Calculated properties

| compound | space group | measured | functional | result |
|---|---|---|---|---|
| Y166 | P6/mmm, no. 191 | - | DFT (PBEsol) | resistivity at 300 K (a) 40 μΩ cm; resistivity at 300 K (c) 10 μΩ cm |
| B33 ZrNi | Cmcm | ZrNi (amorphous): resistivity = 184 μΩ cm (metallic glass) | r2SCAN meta-GGA | resistivity at 300 K (a) 20 μΩ cm; resistivity at 300 K (b) 28 μΩ cm; resistivity at 300 K (c) 29 μΩ cm |
| SrPdSn3 | I4mm, no. 107 | - | PBEsol + spin-orbit coupling | resistivity at 300 K (a) 21 μΩ cm; resistivity at 300 K (c) 32 μΩ cm |
| Co2FeAl | P4/mmm, no. 123 | - | DFT (PBEsol) | resistivity at 300 K (a) 9.5 μΩ cm; resistivity at 300 K (c) 8.3 μΩ cm |
| Ni2PdSb6 | P-31m, no. 162 | - | r2SCAN meta-GGA | resistivity at 300 K (a) 23 μΩ cm; resistivity at 300 K (c) 17 μΩ cm |
| Y2BiSb | R-3m, no. 166 | - | PBEsol + spin-orbit coupling | resistivity at 300 K (a) 22 μΩ cm; resistivity at 300 K (c) 22 μΩ cm |
| CaCu5 | P6/mmm, no. 191 | - | r2SCAN meta-GGA | resistivity at 300 K (a) 7.9 μΩ cm; resistivity at 300 K (c) 3.9 μΩ cm |
| L10 TiGa | - | - | r2SCAN meta-GGA | resistivity at 300 K (a) 12 μΩ cm; resistivity at 300 K (c) 27 μΩ cm |
| Nb7Ru | I4/mmm, no. 139 | - | r2SCAN meta-GGA | resistivity at 300 K (a) 11 μΩ cm; resistivity at 300 K (c) 18 μΩ cm |
| ThCu2 | P6/mmm, no. 191 | - | PBEsol + spin-orbit coupling | resistivity at 300 K (a) 29 μΩ cm; resistivity at 300 K (c) 36 μΩ cm |
| W3Mo | I4/mmm, no. 139 | - | r2SCAN meta-GGA | resistivity at 300 K (a) 5.5 μΩ cm; resistivity at 300 K (c) 5.5 μΩ cm |
| TiNbCu4 | Immm | - | r2SCAN meta-GGA | resistivity at 300 K (a) 29 μΩ cm; resistivity at 300 K (b) 13 μΩ cm; resistivity at 300 K (c) 31 μΩ cm |